Calculations on ScPd5Si (space group No. 123) with r2SCAN yield a 450 nm reflectance of 59 %, a 550 nm reflectance of 61 %, a 633 nm reflectance of 57 % and a 650 nm reflectance of 56 %. Calculations on CaPd6Au5 (space group No. 71) with r2SCAN yield a 450 nm reflectance of 52 %, a 550 nm reflectance of 54 %, a 633 nm reflectance of 57 % and a 650 nm reflectance of 58 %. Calculations on Pd2Ag8Au (space group C2/m) with r2SCAN yield a 450 nm reflectance of 56 %, a 550 nm reflectance of 63 %, a 633 nm reflectance of 70 % and a 650 nm reflectance of 71 %. With r2SCAN, we obtain for Y2AgSi (space group No. 38) a 450 nm reflectance of 38 %, a 550 nm reflectance of 48 %, a 633 nm reflectance of 52 % and a 650 nm reflectance of 53 %. With r2SCAN, we obtain for Ba4YBi3O12 (space group No. 229) a 450 nm reflectance of 16 %, a 550 nm reflectance of 16 %, a 633 nm reflectance of 15 % and a 650 nm reflectance of 15 %. Calculations on LaCu6P2 (space group P4/mmm) with r2SCAN yield a 450 nm reflectance of 46 %, a 550 nm reflectance of 50 %, a 633 nm reflectance of 52 % and a 650 nm reflectance of 53 %. With r2SCAN+rVV10, we obtain for La3SbS2 (space group No. 71) a 450 nm reflectance of 26 %, a 550 nm reflectance of 24 %, a 633 nm reflectance of 20 % and a 650 nm reflectance of 19 %. Calculations on Mg4InSn (space group No. 123) with r2SCAN yield a 450 nm reflectance of 69 %, a 550 nm reflectance of 56 %, a 633 nm reflectance of 44 % and a 650 nm reflectance of 41 %. Calculations on LuPtGa (space group No. 62) with r2SCAN yield a 450 nm reflectance of 40 %, a 550 nm reflectance of 45 %, a 633 nm reflectance of 49 % and a 650 nm reflectance of 50 %. Calculations on BaCuZn3 (space group No. 63) with r2SCAN yield a 450 nm reflectance of 60 %, a 550 nm reflectance of 61 %, a 633 nm reflectance of 64 % and a 650 nm reflectance of 65 %. With r2SCAN, we obtain for HfVCAs (space group P-3m1) a 450 nm reflectance of 43 %, a 550 nm reflectance of 49 %, a 633 nm reflectance of 53 % and a 650 nm reflectance of 54 %. Calculations on Fe3Pd2 (space group P4/mmm) with r2SCAN yield a 450 nm reflectance of 57 %, a 550 nm reflectance of 58 %, a 633 nm reflectance of 61 % and a 650 nm reflectance of 62 %. With r2SCAN, we obtain for ScZr2Ni4Si4 (space group No. 71) a 450 nm reflectance of 49 %, a 550 nm reflectance of 47 %, a 633 nm reflectance of 51 % and a 650 nm reflectance of 51 %. Calculations on HfTi4N6 (space group No. 63) with r2SCAN yield a 450 nm reflectance of 34 %, a 550 nm reflectance of 27 %, a 633 nm reflectance of 19 % and a 650 nm reflectance of 17 %. With r2SCAN+rVV10, we obtain for La4Bi3N2 (space group No. 12) a 450 nm reflectance of 33 %, a 550 nm reflectance of 33 %, a 633 nm reflectance of 32 % and a 650 nm reflectance of 31 %. With r2SCAN, we obtain for Ti2NiPdCu2Al2 (space group No. 115) a 450 nm reflectance of 42 %, a 550 nm reflectance of 43 %, a 633 nm reflectance of 46 % and a 650 nm reflectance of 46 %. Calculations on RhIr (space group No. 123) with r2SCAN yield a 450 nm reflectance of 77 %, a 550 nm reflectance of 79 %, a 633 nm reflectance of 79 % and a 650 nm reflectance of 79 %. Calculations on Ni3CuGe (space group No. 63) with r2SCAN yield a 450 nm reflectance of 50 %, a 550 nm reflectance of 56 %, a 633 nm reflectance of 58 % and a 650 nm reflectance of 58 %. Calculations on LaRh2Bi2 (space group No. 11) with r2SCAN yield a 450 nm reflectance of 41 %, a 550 nm reflectance of 44 %, a 633 nm reflectance of 47 % and a 650 nm reflectance of 47 %. With r2SCAN, we obtain for PtGa (space group No. 62) a 450 nm reflectance of 52 %, a 550 nm reflectance of 51 %, a 633 nm reflectance of 52 % and a 650 nm reflectance of 52 %. Calculations on La4Ga2C (space group No. 139) with r2SCAN yield a 450 nm reflectance of 52 %, a 550 nm reflectance of 56 %, a 633 nm reflectance of 55 % and a 650 nm reflectance of 55 %. With r2SCAN, we obtain for PdAu3In3Sn3 (space group P3m1) a 450 nm reflectance of 75 %, a 550 nm reflectance of 75 %, a 633 nm reflectance of 74 % and a 650 nm reflectance of 74 %. Calculations on LaYScMg (space group No. 216) with r2SCAN yield a 450 nm reflectance of 59 %, a 550 nm reflectance of 55 %, a 633 nm reflectance of 59 % and a 650 nm reflectance of 58 %. With r2SCAN, we obtain for MgCu5Zn2 (space group No. 123) a 450 nm reflectance of 40 %, a 550 nm reflectance of 78 %, a 633 nm reflectance of 92 % and a 650 nm reflectance of 93 %. With r2SCAN, we obtain for LaPt2GaAl (space group No. 129) a 450 nm reflectance of 50 %, a 550 nm reflectance of 51 %, a 633 nm reflectance of 60 % and a 650 nm reflectance of 62 %. With r2SCAN, we obtain for MgNiSb (space group No. 62) a 450 nm reflectance of 44 %, a 550 nm reflectance of 45 %, a 633 nm reflectance of 37 % and a 650 nm reflectance of 37 %. With r2SCAN+rVV10, we obtain for RhBi2 (space group C2/m) a 450 nm reflectance of 54 %, a 550 nm reflectance of 57 %, a 633 nm reflectance of 58 % and a 650 nm reflectance of 58 %. Calculations on Tl3CuTe2Se6 (space group No. 12) with r2SCAN+rVV10 yield a 450 nm reflectance of 60 %, a 550 nm reflectance of 58 %, a 633 nm reflectance of 59 % and a 650 nm reflectance of 60 %. Calculations on Y8MgS4 (space group I4/m) with r2SCAN+rVV10 yield a 450 nm reflectance of 40 %, a 550 nm reflectance of 41 %, a 633 nm reflectance of 45 % and a 650 nm reflectance of 45 %. With r2SCAN, we obtain for Sr2RhGa7 (space group No. 115) a 450 nm reflectance of 55 %, a 550 nm reflectance of 61 %, a 633 nm reflectance of 58 % and a 650 nm reflectance of 57 %. Calculations on Sr2Zn5Ga3 (space group No. 115) with r2SCAN yield a 450 nm reflectance of 58 %, a 550 nm reflectance of 58 %, a 633 nm reflectance of 66 % and a 650 nm reflectance of 65 %. Calculations on Sr2Pd3P3 (space group Immm) with r2SCAN yield a 450 nm reflectance of 36 %, a 550 nm reflectance of 35 %, a 633 nm reflectance of 39 % and a 650 nm reflectance of 40 %.